DFT results

When the initial uptake of HfCl4 after the inhibitor trimethoxy(propyl)silane (100 Pa; a full layer wherever it stays) on bare W(110) versus amorphous Si3N4 with 4.3 NH2 and 4.3 NH per nm² (precursor at 10 Pa) is calculated with transition-state theory on r²SCAN+rVV10 (no better than guessing on published processes) (remark: this method missed its lab check on sticking probabilities; first steps on ideal surfaces, not a film's selectivity; one patch of a glass that a learned potential made; the slab has a lower form; this approach missed its lab check on selectivity), the decadic logarithm of the uptake rate ratio r(W(110))/r(Si3N4) at 150 °C is 0.0.